DD-r2SCANH with spin-orbit coupling predicts that Cs2CaSiO4 [Pnma] has a theoretical VBM–CBM gap of 7.34 eV.
HSE06 gives olivine-type Mg2SiS4 a theoretical VBM–CBM gap of 4.03 eV.
As measured, CrO(OH) (phase not stated) has an optical gap of 3.0 eV (n-type inner layer of passive film on Cr, pH 8.5 buffer, photocurrent spectroscopy). HSE06 predicts that CrO(OH) [R3m] has a theoretical VBM–CBM gap of 4.84 eV.
DD-r2SCANH with spin-orbit coupling predicts that KBaTaO4 [I4mm] has a theoretical VBM–CBM gap of 4.58 eV.
DD-r2SCANH with spin-orbit coupling gives KSnP [P63mc] a theoretical VBM–CBM gap of 1.69 eV.
HSE06 predicts that NaTlCO3 [C2/m] has a theoretical VBM–CBM gap of 2.83 eV.
r2SCAN gives Mg2TiS4 [Cmmm] a theoretical VBM–CBM gap of 0.84 eV.
HSE06 predicts that Ba3In2O5F2 [I4/mmm] has a theoretical VBM–CBM gap of 3.21 eV.